We ran RPBE on interstitial O segregated to the (112)[1$\bar{1}$0] STGB of C11b-structured WSi$_2$ (Γ = 1/0.82 atoms/nm²) (remark: not checked against measurements) and found that its lowest segregation energy relative to an interstitial site in bulk WSi$_2$ (negative = favored) is -1.87 eV.